Computed values

compound, system, method, remark, ¹⁷O quadrupole coupling C_Q (eQV_zz/h) [MHz], quadrupolar asymmetry
amorphous form of InGaZnO₄, "O atom (bonded to 2 In and 2 Zn; 2.70 Å from the defect) at an O vacancy (charge 0; the missing O was bonded to 3 In and 1 Zn; nearest metals In at 1.7 Å, Zn at 1.7 Å, In at 2.3 Å, In at 2.6 Å and Ga at 3.6 Å)", r2SCAN, "such values missed their lab check; a learned potential made the glass; the sign means little, as η is near 1", 2.18, 0.90